r²SCAN+rVV10 predicts that Ge$_5$OSe$_4$ in P6$_3$/mmc has a crystal density of 4.90 g/cc, a ΔE vs. competing phases of 273 meV/atom, an atomisation energy per atom of 3.60 eV atom⁻¹ and a N(E$_F$) of 0.15 per eV per atom.
r²SCAN+U gives Rb14Fe17O32 in R32 a largest local moment of 3.67 μB, a saturation magnetization of 0.04 T and a FM stabilisation energy against the most favourable competing order of -328 meV per magnetic atom.
r2SCAN gives a (110)-oriented surface of barium rhenium oxide (BaReO$_3$) in Pm-3m a surface energy of 1.41 J/m^2.
r2SCAN predicts that Zr$_4$WMo$_3$B$_4$N$_4$ in Pmm2 has a calculated band gap of 0.00 eV.